Mg4La2PtAg (No. 38), neutral magnesium vacancy (next to 2 Ag, 5 La, 4 Mg and 1 Pt), 32-atom supercell
functional: PBEsol
N(E) within ~0.4 eV of EF: 0.645 states/eV per atom

B8 AlP, indium at the aluminum position, on 1 of 18 sublattice sites
functional: PBEsol+D3
N(E) within ~0.4 eV of EF: 0.198 states/eV per atom

Sc2CrIr5B2 (No. 127), vanadium at the chromium position, on 1 of 4 sublattice sites
functional: r2SCAN
N(E) within ~0.4 eV of EF: 0.342 states/eV per atom
spin polarization near the Fermi level: 57.69 %
largest local spin magnetic moment μ_spin: 2.987 μ_B

Ti6Ga2C (No. 189), neutral antisite carbon on the gallium sublattice, 27-atom supercell
functional: r2SCAN
N(E) within ~0.4 eV of EF: 0.804 states/eV per atom